DFT results

[diffusion Monte Carlo on cohesion (with LDA's fixed nodes)] ClO2F (P1): cohesive energy E_coh from diffusion quantum Monte Carlo = 1.96 eV atom⁻¹
[diffusion Monte Carlo on cohesion (with LDA's fixed nodes)] BeB7 (Ima2): cohesive energy E_coh from diffusion quantum Monte Carlo = 5.74 eV atom⁻¹
[diffusion Monte Carlo on cohesion (with LDA's fixed nodes)] orthorhombic BeSiN2: cohesive energy E_coh from diffusion quantum Monte Carlo = 5.88 eV atom⁻¹
[diffusion Monte Carlo on cohesion (with LDA's fixed nodes)] AsSeI (P3m1): cohesive energy E_coh from diffusion quantum Monte Carlo = 2.20 eV atom⁻¹
[diffusion Monte Carlo on cohesion (with LDA's fixed nodes)] calcium aluminum arsenide Ca3AlAs3 (Pnma): cohesive energy E_coh from diffusion quantum Monte Carlo = 3.63 eV atom⁻¹
[diffusion Monte Carlo on cohesion (with LDA's fixed nodes)] Mg3SeO6 (R-3): cohesive energy E_coh from diffusion quantum Monte Carlo = 4.47 eV atom⁻¹
[diffusion Monte Carlo on cohesion (with LDA's fixed nodes)] TeO3 (R-3c): cohesive energy E_coh from diffusion quantum Monte Carlo = 3.23 eV atom⁻¹
[diffusion Monte Carlo on cohesion (with LDA's fixed nodes)] MgAl2O4 spinel: cohesive energy E_coh from diffusion quantum Monte Carlo = 6.08 eV atom⁻¹ [measured: cohesive energy = 6.101 eV per atom]
[diffusion Monte Carlo on cohesion (with LDA's fixed nodes)] Li3ScBr4Cl2 (C2): cohesive energy E_coh from diffusion quantum Monte Carlo = 3.68 eV atom⁻¹
[diffusion Monte Carlo on cohesion (with LDA's fixed nodes)] beryllium selenide BeSe (P63/mmc): cohesive energy E_coh from diffusion quantum Monte Carlo = 3.37 eV atom⁻¹ [measured: BeSe (F-43m): cohesive energy = 725 kJ/mol (heats of formation)]
[diffusion Monte Carlo on cohesion (with LDA's fixed nodes)] Cs2SeF6 (Fm-3m): cohesive energy E_coh from diffusion quantum Monte Carlo = 3.24 eV atom⁻¹
[diffusion Monte Carlo on cohesion (with LDA's fixed nodes)] LaBr2Cl (P21/m): cohesive energy E_coh from diffusion quantum Monte Carlo = 4.69 eV atom⁻¹